monoclinic Br4 Ge1 Tl2 (#12) by r2SCAN + SOC => spin-orbit-induced spin splitting in the valence band 0.00 meV, valence-band spin-splitting coefficient α 0.00 eV Å, spin-splitting energy ΔE (CB) 0.00 meV, spin-splitting strength α in the conduction band 0.00 eV Å
orthorhombic Cu1 S2 Y1 (#62) by r2SCAN + SOC => spin-orbit-induced spin splitting in the valence band 0.00 meV, valence-band spin-splitting coefficient α 0.00 eV Å, spin-splitting energy ΔE (CB) 0.00 meV, spin-splitting strength α in the conduction band 0.00 eV Å
orthorhombic Bi$_{4}$Ti$_{3}$O$_{12}$ (#41) by r2SCAN + SOC => spin-orbit-induced spin splitting in the valence band 9 meV, spin-splitting energy ΔE (CB) 64 meV, spin-splitting strength α in the conduction band 0.64 eV Å
Mg3BN3 (P63/m) by r2SCAN + SOC => spin-orbit-induced spin splitting in the valence band 0.00 meV, valence-band spin-splitting coefficient α 0.00 eV Å, spin-splitting energy ΔE (CB) 0.00 meV, spin-splitting strength α in the conduction band 0.00 eV Å
rhombohedral F6 Na1 Nb1 (#148) by r2SCAN + SOC => spin-orbit-induced spin splitting in the valence band 0.00 meV, valence-band spin-splitting coefficient α 0.00 eV Å, split-off gap in the conduction band 0.13 eV, spin-splitting energy ΔE (CB) 0.00 meV, spin-splitting strength α in the conduction band 0.00 eV Å
triclinic F2 O1 Pd2 (#1) by r2SCAN + SOC => spin-orbit-induced spin splitting in the valence band 36 meV, spin-splitting energy ΔE (CB) 33 meV
orthorhombic Ca1 Ge1 Na2 (#59) by r2SCAN + SOC => spin-orbit-induced spin splitting in the valence band 0.00 meV, valence-band spin-splitting coefficient α 0.00 eV Å, spin-splitting energy ΔE (CB) 0.00 meV, spin-splitting strength α in the conduction band 0.00 eV Å
CsHfCl5 (Immm) by r2SCAN + SOC => spin-orbit-induced spin splitting in the valence band 0.00 meV, valence-band spin-splitting coefficient α 0.00 eV Å, spin-splitting energy ΔE (CB) 0.00 meV, spin-splitting strength α in the conduction band 0.00 eV Å
monoclinic Cl3 I1 Pt1 (#12) by r2SCAN + SOC => spin-orbit-induced spin splitting in the valence band 0.00 meV, valence-band spin-splitting coefficient α 0.00 eV Å, spin-splitting energy ΔE (CB) 0.00 meV, spin-splitting strength α in the conduction band 0.00 eV Å
Y(NH3)(BH4)3 (Cmc21) by r2SCAN + SOC => spin-orbit-induced spin splitting in the valence band 0.00 meV, spin-splitting energy ΔE (CB) 0.00 meV
trigonal Ag2 Cs3 H6 Na1 (#164) by r2SCAN + SOC => spin-orbit-induced spin splitting in the valence band 0.00 meV, valence-band spin-splitting coefficient α 0.00 eV Å, spin-splitting energy ΔE (CB) 0.00 meV, spin-splitting strength α in the conduction band 0.00 eV Å
orthorhombic Ag1 F11 Ta2 (#72) by r2SCAN + SOC => spin-orbit-induced spin splitting in the valence band 0.00 meV, valence-band spin-splitting coefficient α 0.00 eV Å, spin-splitting energy ΔE (CB) 0.00 meV, spin-splitting strength α in the conduction band 0.00 eV Å